Computed values

Calculations on hexagonal LaYO3 (space group P-6m2, No. 187) with GGA-PBEsol yield a VRH shear modulus G of 37.43 GPa, a polycrystalline Young's modulus (Hill) of 100.5 GPa, a C11 of 137.9 GPa, a C12 of 90.12 GPa, a C13 of 52.97 GPa and a C33 of 326.7 GPa.

With PET-MAD-S 1.6 (machine-learned potential), we obtain for KAgSe (space group P4/nmm) a VRH shear modulus G of 14.63 GPa, a polycrystalline Young's modulus (Hill) of 37.65 GPa, a C11 of 54.42 GPa, a C12 of 11.52 GPa, a C13 of 21.67 GPa and a C33 of 45.89 GPa.